Simulation summary

4H-silver (P6_3/mmc) was studied in HSE06 (remark: not checked against measurements), where its Sharvin conductance per unit area through the (0001) plane equals 0.849 ×10¹⁵ S/m², its Sharvin conductance per unit area through the (10-10) plane equals 0.853 ×10¹⁵ S/m², its Sharvin conductance per unit area through the (11-20) plane equals 0.909 ×10¹⁵ S/m², its Sharvin conductance per unit area through the (10-11) plane equals 0.856 ×10¹⁵ S/m² and its direction-averaged specific Sharvin conductance equals 0.868 ×10¹⁵ S/m².
Within r²SCAN, V3GeN (Cmcm) (r2SCAN structure, axes a < c < b) (remark: a lower, magnetic state may exist) is found to have a Sharvin conductance per unit area through the (111) plane of 0.640 ×10¹⁵ S/m².